Computed values

* F-precovered Ru(0001) (11.8 F per nm²) with adsorbed CH3CH(CH3)OH, 1.02 nm² cell: rev-vdW-DF2 shortest bond from adsorbate O to surface Ru 2.09 Å, C-C bond length within the adsorbate 1.51 Å, C-O bond length within the adsorbate 1.51 Å